DFT results

Formula & Symmetry & System & Functional & Remark & Result \\
\hline
Mg1 S6 V2 & C2/m & - & r²SCAN & without LO-TO splitting & highest zone-center phonon frequency 544 cm⁻¹ \\
Au1 Cu4 Sb1 & F$\bar{4}$3m & - & r²SCAN & - & volume 14.4 Å³ per atom \\
Li2 Mn1 Se4 Sn1 & I$\bar{4}$ & (001) in-plane biaxial strain of +3% & GGA-PBEsol & - & highest zone-centre vibration of the computed cell 342.0 cm⁻¹; largest spin moment on one atom 4.147 μB; energy relative to the unstrained cell 3.468 meV/atom; mean in-plane stress, positive in tension 0.720 GPa \\
orthorhombic PdSi & - & ε = -3.6% along [001], all other strain components zero & MS0 & - & density of states within about 0.2 eV of the Fermi level 0.245 states/eV per atom; energy relative to the unstrained cell 16.40 meV/atom; uniaxial stress, positive in tension -10.28 GPa \\
Al1 Ca3 & P$\bar{6}$m2 & - & MACE-MPA-0 (machine-learned potential) & - & lowest optical phonon at the zone centre (negative if imaginary) 48.35 cm⁻¹ \\
In1 P1 S3 & C2/m & - & rVV10 & - & lowest optical phonon at the zone centre (negative if imaginary) -218.0 cm⁻¹ \\
Cs2Cu2Cl2IBr & Amm2 & - & GGA-PBEsol & - & bulk modulus 20 GPa \\
Bi1 In4 N2 P1 & P3m1 & - & MS1 & - & density of states within about 0.2 eV of the Fermi level 0.233 states/eV per atom \\
Nb2 Si6 Ti1 & C222 & - & r2SCAN+SOC & - & volume 14.4 Å³ per atom \\
Mn2 Mo1 Pt1 & C2/m & - & SOGGA11 & - & density of states within about 0.4 eV of the Fermi level 1.004 states/eV per atom; spin polarisation near the Fermi level -14.85 %; largest spin moment on one atom 0.950 μB \\
BaCd2C3N6 & C2/m & - & BLYP & - & hole mass (harmonic mean over directions) 1.088 m_e; energy of mixing from CdCN2 and BaCN2 in the R-3m structure 11.78 meV/atom \\
O8 Sc3 Y1 & Cm & (010) in-plane biaxial strain of +1.6% & r²SCAN & - & lattice constant a 13.06 Å; lattice constant b 3.404 Å; lattice constant c 6.727 Å; density 4.303 g/cm³; mean distance to the nearest neighbour 1.912 Å; shortest distance from Sc to its first shell of neighbours 2.071 Å \\